We ran HSE06+rVV10 on r2SCAN+rVV10 geometries on Cs adatom on freestanding h-BN (monolayer) with a Stone-Wales bond-rotation defect (adatom arriving from the upper side, at its relaxed position, 72-atom periodic layer) (remark: the atom heals the defect) and found that its energy of the highest occupied state referenced to the atom-side vacuum level is -2.35 eV and its E_LUMO − E_vac (atom side) is -1.77 eV.
We ran HSE06+rVV10 on r2SCAN+rVV10 geometries on one Hf adatom on free-standing 1L 1H-MoS₂ with one substitutional Re (Re_Mo) (adatom at its adsorption site, supercell with 81 sheet atoms) and found that its energy of the highest occupied state referenced to the atom-side vacuum level is -4.69 eV and its E_LUMO − E_vac (atom side) is -4.00 eV.